Formula & Case & Method & Remark & E$_{B}$(Ge 3d5/2) (adsorbate-free surface E$_{vac}$ = 0, calibrated to one experimental line) [eV] & ΔE$_{B}$(Ge 3d5/2) relative to the substrate line [eV] \\
\hline
clean Ge(100)-p(2×2) with buckled dimers & surface Ge atom (bonded to 2 Ge, and to N of the adsorbate; 0.7 Å below the adsorbate-free surface's top heavy atom) beside reacted NH (inserted into a surface Ge-Ge bond), adsorbed at an areal density of 0.78/nm² & PBEsol ΔSCF on r2SCAN+rVV10 geometries & a 3p hole stands in for the 3d one; other products may be lower; less sure, as electrons probably drifted into a level that the hole pulls down & 34.29 & 0.46 \\
Si$_{0.5}$Ge$_{0.5}$(100)-(2×1) with the dangling bond of every dimer atom saturated by one Cl & surface Ge atom (bonded to H and 3 Si; 2.0 Å below the adsorbate-free surface's top heavy atom) beside reacted SiH3(NiPr2) (split into C6H16ClNSi (with Cl from the slab, with no bond to the surface) and H (on Ge)), adsorbed at an areal density of 0.82/nm² & PBEsol ΔSCF on r2SCAN+rVV10 geometries & its lab check passed, but had no case like this; one random arrangement of the alloy; a 3p hole stands in for the 3d one; other products may be lower & 35.03 & 0.07 \\